Crystal  Space group  Case  Theory  Remark  E$_{form}$ [eV]
rhombohedral ordered Ta$_{0.2}$Nb$_{0.8}$C  R$\bar{3}$m, rhombohedral  neutral vacancy on the niobium sublattice (site 1 of 2), pure-element reservoirs, 40-atom supercell  r2SCAN+SOC  doubtful: it includes the strain energy of another functional's geometry  4.4
rhombohedral Ti$_3$MoC$_4$  R$\bar{3}$m, rhombohedral  neutral vacancy on the carbon sublattice (next to 6 Ti), pure-element reservoirs, 32-atom supercell  r²SCAN  -  1.2
rhombohedral Y$_3$In$_3$TiS$_8$  R$\bar{3}$m, rhombohedral  neutral hydrogen interstitial defect, pure-element reservoirs, 30-atom supercell  GGA-PBEsol  -  0.9
orthorhombic ScAuO$_3$  Cmmm, orthorhombic  neutral vacancy on the scandium sublattice, pure-element reservoirs, 30-atom supercell  r2SCAN+rVV10  -  13.4
hexagonal RuIr$_3$Co$_3$  P6$_3$/m, hexagonal  neutral vacancy on the iridium sublattice, pure-element reservoirs, 28-atom supercell  r²SCAN  doubtful  1.9
orthorhombic Cu$_{14}$AlSn  Amm2, orthorhombic  neutral vacancy on the copper sublattice (site 7 of 7), pure-element reservoirs, 48-atom supercell  vdW-DF2  doubtful: it includes the strain energy of another functional's geometry  -0.2
monoclinic Pb$_2$Cd$_2$SnSe$_5$  C2/m, monoclinic  neutral tin-on-selenium antisite defect (next to 6 Pb), pure-element reservoirs, 30-atom supercell  LDA  doubtful: it includes the strain energy of another functional's geometry  2.6
trigonal Hf$_3$VAl$_2$C$_2$  P3m1, trigonal  neutral vacancy on the aluminum sublattice (next to 6 Al and 6 Hf), pure-element reservoirs, 32-atom supercell  vdW-DF-cx  doubtful: it includes the strain energy of another functional's geometry  3.1
BaMgAuZn  R3m  neutral Mg vacancy, 32-atom cell, from the pure elements  HSE06  doubtful: it includes the strain energy of another functional's geometry  0.9
tetragonal SrMgGaGe$_2$  I$\bar{4}$m2, tetragonal  neutral magnesium-on-gallium antisite defect, pure-element reservoirs, 25-atom supercell  GGA-PBEsol  -  -0.2
monoclinic InGa$_5$P$_5$As  Cm, monoclinic  neutral vacancy on the phosphorus sublattice (site 1 of 5), pure-element reservoirs, 36-atom supercell  GGA-PBEsol  -  1.7
double perovskite LiLa$_2$RuO$_6$  -  neutral lanthanum-on-ruthenium antisite defect, pure-element reservoirs, 40-atom supercell  MACE-MPA-0 (machine-learned potential)  not the ground state  -1.4
triclinic AgH$_2$SO$_5$  P$\bar{1}$, triclinic  neutral vacancy on the silver sublattice (site 2 of 2), pure-element reservoirs, 36-atom supercell  GGA-PBEsol  -  1.5
triclinic ordered Ga$_{0.75}$Al$_{0.25}$P$_{0.875}$Sb$_{0.125}$  P1, triclinic  neutral gallium-on-phosphorus antisite defect (site 7 of 7), pure-element reservoirs, 32-atom supercell  r²SCAN  -  2.7
monoclinic Co$_3$In$_2$O$_8$  C2/m, monoclinic  neutral vacancy on the indium sublattice, pure-element reservoirs, 26-atom supercell  r²SCAN  -  6.1
hexagonal Sc$_3$As$_2$Te  P6$_3$/mmc, hexagonal  neutral tellurium-on-scandium antisite defect (next to 3 As and 3 Te), pure-element reservoirs, 48-atom supercell  PET-OMAD-S (machine-learned potential)  -  4.9